Calculated properties

Ti₇MnSr₇BaO₂₄ [R3m, No. 160], evaluated at temperature T = 300 K by r2SCAN+U → lattice thermal conductivity κL of an individual 100 nm crystallite along the a axis 4.8 W/mK, κL ∥ b (within one 100 nm grain) 4.8 W/mK, c-axis κph within one 100 nm crystallite 5.0 W/mK
InCuF₆ [R3̄, No. 148], evaluated at temperature T = 300 K by r²SCAN → lattice thermal conductivity κL of an individual 100 nm crystallite along the a axis 4.3 W/mK, κL ∥ b (within one 100 nm grain) 4.3 W/mK, c-axis κph within one 100 nm crystallite 5.9 W/mK